Simulation summary

Formula & System & Functional & Remark & Oxygen-17 quadrupolar coupling C_Q [MHz] \\
\hline
amorphous InGaZnO$_4$ with a low mass density of 5.53 g cm⁻³ & O atom (bonded to 1 In, 1 Ga and 2 Zn at 1.89 to 2.42 Å), pristine, quenched model 1 & LAK on r2SCAN geometries & such values missed their lab check; a learned potential made the glass & -2.92 \\